Simulation summary

* amorphous SiO2 with 4.1 OH per nm², reaction O-H* + Ru(tmm)(CO)3 → O-Ru(CO)3(tmm·H)* (Ru(tmm)(CO)3 = tricarbonyl(trimethylenemethane)ruthenium) at a full inhibitor layer of tris(dimethylamino)(methyl)silane (bound by SiMe(NMe2)3 + H* → SiC5H15N2* + C2H7N; 1.4 per nm²), less one molecule per cell,, 1.45 nm² cell: HSE06-D3(BJ)//r2SCAN+rVV10 (remark: not checked against measurements; one patch of a glass that a learned potential made; the slab has a lower form) apparent activation energy relative to the separated reactants 0.31 eV, Ea from the adsorbed state 1.16 eV, inhibitor-induced shift in transition-state energy (inhibited minus uninhibited surface, each at its best site) 0.20 eV, reaction energy from the separated reactants to the adsorbed products -1.18 eV